Simulation summary

formula	symmetry	case	theory	remark	result
GeC2O4	C2/c, monoclinic	-	r²SCAN+rVV10	-	calculated minimum direct band gap 2.987 eV
Cs2Ac2SeS3	Pm, monoclinic	+0.8% uniaxial strain parallel to [100]	r2SCAN	-	static k value 11.4
ZnHfO3 (zinc hafnium oxide)	Pnma, orthorhombic	-	PBEsol	-	formation energy -2.60 eV/atom
Mg2Hg2SSe3	P3m1, trigonal	-	vdW-DF-cx	without LO-TO splitting	maximum zone-center phonon frequency (no LO-TO splitting) 347 cm-1
ZrPtSe2Te2	P3m1	+0.75% uniaxial strain along [11-20]	optB88-vdW	-	N(E) within ~0.2 eV of EF 0.229 states/eV per atom
Sc4AsP2Te	Cmmm	-	optB88-vdW	doubtful: it includes the strain energy of another functional's geometry	formation energy -1.46 eV/atom
Sn2GeSi	P3m1, trigonal	-	PET-OMAD-S (machine-learned potential)	-	Voigt–Reuss–Hill shear modulus 20.03 GPa; E_Hill 53.15 GPa; elastic constant C11 74.16 GPa; elastic constant C12 35.95 GPa; elastic constant C13 35.44 GPa; elastic constant C33 102.1 GPa
intermetallic AlIn3	P63/mmc, hexagonal	-	vdW-DF-C09	doubtful: the cell and its end members may not have kept one structure	mixing enthalpy (reference states: Al and In, both in space group P63/mmc) 102.5 meV/atom